Computed values

| Formula | Space group | Case | Functional | Remark | Result |
|---|---|---|---|---|---|
| the reaction Mo(CH2CHCHCH2)3* → Mo(CH2CHCHCH2)2* + CH2CHCHCH2* on Mo(110) precovered with 1.7 CH2CHCHCH2 per nm² | - | 1.75 nm² cell | RPBE//rev-vdW-DF2 | the barrier may be far too high, as the path may not begin at the reactant's lowest pose; a lower path, on which other bonds change too, may exist; only an estimate, as no saddle converged | activation barrier from the adsorbed reactant 1.61 eV |
| Ge (germanium) | Fd-3m, #227 | Mn substituting for Ge at the Lomer dislocation, Burgers vector 1/2⟨110⟩, line along ⟨110⟩, glide plane (001), core structure: 5/7 ring, one defect per 16.1 Å of line | DFT-r2SCAN | the crystal between the cell's cores is strongly sheared | distance from Mn to its nearest atom (in the bulk, charge 0) 2.44 Å; Löwdin charge of Mn (in the bulk, charge 0) 0.95 e; Hirshfeld moment of Mn (in the bulk, charge 0) 3.88 μB; relaxation volume (in the bulk, charge 0) 2.4 Å³ |
| gas-phase ionizing electron–PH2(NiPr2) collision yielding PH2 + NiPr2⁺ + 2e (fragment ion rearranged) | - | - | ωB97M-V//ωB97X-D3(BJ) | not checked against measurements | thermochemical threshold energy at 0 K 7.36 eV |
| gaseous Al2Cl6 | - | name: aluminium trichloride dimer | binary-encounter-Bethe (BEB) theory on G0W0 levels//ωB97X-D3(BJ) | not checked against measurements | total electron-impact ionization cross section at 15 eV 2.34 Å²; total electron-impact ionization cross section at 20 eV 8.40 Å²; total electron-impact ionization cross section at 30 eV 16.5 Å²; total electron-impact ionization cross section at 50 eV 22.8 Å²; total electron-impact ionization cross section at 70 eV 23.8 Å²; total electron-impact ionization cross section at 100 eV 22.7 Å² |
| wurtzite GaN | P63mc | Mn on Ga's site next to Zn on Ga's site, charge 0, spin 3/2, about Cs symmetry, nucleus: Ga with 4 N at 1.93 to 1.97 Å, 3.17 Å from the atom with the most spin, mean of 2 alike | DFT-HSE06 | the isotropic part lacks core polarization | isotropic ⁶⁹Ga hyperfine coupling a 31.0 MHz; axial ⁶⁹Ga hyperfine coupling b (A∥ = a + 2b) 1.77 MHz |
| the gas-phase ligand exchange Ir(CH2CHCH2)(CO)3 + SiH3N(CH3)2 → Ir(N(CH3)2)(CO)3 + SiH3CH2CHCH2 | - | - | transition-state theory with Eckart tunneling on r2SCAN-D4//ωB97X-D3(BJ) | not checked against measurements; a far lower saddle may exist | log10 of the rate constant in cm³ molecule⁻¹ s⁻¹ (100 °C, high-pressure limit) -32.3; log10 of the rate constant in cm³ molecule⁻¹ s⁻¹ (200 °C, high-pressure limit) -29.1; log10 of the rate constant in cm³ molecule⁻¹ s⁻¹ (300 °C, high-pressure limit) -27.0; log10 of the rate constant in cm³ molecule⁻¹ s⁻¹ (400 °C, high-pressure limit) -25.4 |
| non-crystalline Ga-Zn oxide of metal composition Ga:Zn = 1:5 | - | 78 O atoms, pristine, quenched model 6 | DFT-r2SCAN | not checked against measurements; a learned potential made the glass | mean initial-state O 1s binding-energy shift (of the 3 bonded to 2 Ga and 2 Zn, relative to the mean of all) 0.24 eV; mean initial-state O 1s binding-energy shift (of the 13 bonded to 1 Ga and 2 Zn, relative to the mean of all) -0.29 eV; mean initial-state O 1s binding-energy shift (of the 26 bonded to 1 Ga and 3 Zn, relative to the mean of all) 0.16 eV; mean initial-state O 1s binding-energy shift (of the 30 bonded to 4 Zn, relative to the mean of all) -0.01 eV |
| wurtzite AlN | P63mc | Li on Al's site next to S on N's site, charge +1, spin 1, about Cs symmetry, nucleus: Al with 4 N at 1.86 to 1.93 Å, 1.93 Å from the atom with the most spin, mean of 2 alike | r2SCAN on HSE06 geometries | - | quadrupole coupling eQVzz/h of ²⁷Al 7.15 MHz; net spin on the atom (in its Voronoi cell) 0.002 electrons |
| reaction Ni(tmeda)Cl* + Al(CH3)3Cl* → Ni(tmeda)(CH3)Cl* + Al(CH3)2Cl* on Al-terminated Ni2Al3(10-11) | - | tmeda: tetramethylethylenediamine | rev-vdW-DF2 | - | Al-C distance in the transition state (breaking bond) 2.92 Å; Ni-C distance in the transition state (forming bond) 2.84 Å; magnitude of the transition state's imaginary frequency (rigid slab) 52 cm-1; net Bader charge on the adsorbate in the transition state -2.99 e; zero-point correction to the forward barrier -0.03 eV |
| C2H4* → 2 CH2* on Ir(100) | - | - | harmonic transition-state theory on rev-vdW-DF2 | this method missed its lab check on barriers | log10 of the forward rate constant in s⁻¹ (200 °C) 1.7; log10 of the forward rate constant in s⁻¹ (300 °C) 3.7; log10 of the forward rate constant in s⁻¹ (400 °C) 5.1; log10 of the backward rate constant in s⁻¹ (300 °C, per site at unit coverages) 3.1; log10 of the reaction probability per collision from the gas (300 °C) 0.0 |
| amorphous InGaZnO4 with a surface OH density of 6.9 nm⁻² | - | band of the O-H stretch of hydrogen-bonded OH bonded to Ga and In (the higher in wavenumber of 2 such; one mode per cell) at the reacting site after the step O-H* + O-WF5* → (O)2WF4* + HF (earlier: WF6 binds at O-H and loses F as HF), A_cell = 1.2 nm² | rev-vdW-DF2 | such values missed their lab check in r2SCAN+rVV10; one small patch, and a learned potential made the glass; the product may have lower forms | harmonic wavenumber 3455 cm-1 |
| polar orthorhombic Hf0.75Zr0.25O2 (space group 29) with cation-site Ba at 3.12% and compensating O vacancies on 1.56% of the O sublattice | - | σ = 0, Hf23Zr8BaO63 SQS (one configuration), homogeneous P reversal through P4_2/nmc | r2SCAN+rVV10 | - | mean travel of the anions relative to the cations 0.529 Å; effective charge of an anion over its travel -1.96 e |
| the reactant complex of the gas-phase silylation NiCl2 + Si2Cl6 → Ni(SiCl3)Cl + SiCl4 | - | triplet | ωB97X-D3(BJ) | - | entropy at 298 K and 1 bar relative to the separated reactants -158.4 J/(mol K); Ni-Cl distance (additional bond between the two reactants) 2.43 Å; Ni-Cl Mayer bond order (additional bond between the two reactants) 0.37; total Hirshfeld charge on the first reactant's atoms -0.28 e; net spin population on the first reactant's atoms 1.89 |
| tetragonal PbZr0.5Ti0.5O3(001) thin film (space group P4mm) with copper (001) top and bottom electrodes shorted together | - | 16 cation planes thick, ending in (Zr,Ti)O2 below and PbO above, ordered alloy, fcc Cu strained to fit the film, single domain, polarized away from the top interface, at the interface that the polarization points away from | r2SCAN+rVV10 | not checked against measurements; an interface reacted | areal density of contacts from the film's O to the electrode's Cu 15.7 per nm²; shortest length of contacts from the film's O to the electrode's Cu 1.98 Å; mean length of contacts from the film's O to the electrode's Cu 2.07 Å; areal density of contacts from the film's Pb to the electrode's Cu 12.6 per nm²; shortest length of contacts from the film's Pb to the electrode's Cu 2.84 Å; mean length of contacts from the film's Pb to the electrode's Cu 2.86 Å |
| protonolysis reaction SnCl4 + (CH3)2NNH2 → Sn(CH3N(CH3)NH)Cl3 + HCl in the gas phase | - | - | PW6B95-D3(BJ)//ωB97X-D3(BJ) | the same calculation in ωB97M-V missed its lab check on activation energies; the saddle lies below the separated products | activation enthalpy at 298 K (from separated reactants, singlet path) 53.2 kJ/mol |
| polar orthorhombic (Pca21) Hf0.5Zr0.5O2 with Si on 6.25% of the cation sites and uncompensated vacancies on 1.56% of the O sites | - | stress-free, one quasi-random Hf15Zr15Si2O63 cell, uniform polarization reversal with oxygen crossing the cation planes, through Pbcm | r2SCAN+rVV10 | not checked against measurements | switching barrier 185.0 meV per formula unit; energy of the reversed state relative to the start, with the dopants left in place 3.6 meV per formula unit; spontaneous polarization (half the charge switched along c) 83.9 μC/cm² |